DFT results

With r²SCAN, we obtain for an O atom (bonded to 2 In and 2 Zn; 3.22 Å from the defect) at interstitial H (charge -1; as H on metal; nearest metals Ga at 1.6 Å, Ga at 2.2 Å, In at 2.2 Å, Ga at 2.8 Å and Zn at 3.0 Å) in a-InGaZnO$_4$ obtained at a quenching rate of 270 K ps⁻¹ (remark: not checked against measurements; a learned potential made the glass; usually not the lowest form at this charge; without the cell's charged background, about 0.2 eV higher per unit of positive charge; with the core hole its sign may differ) an initial-state O 1s core-level shift (CLS) from the mean O binding energy in the defect-free film of -0.41 eV and an initial-state ΔBE(O 1s) vs. the same atom without the defect of 0.27 eV.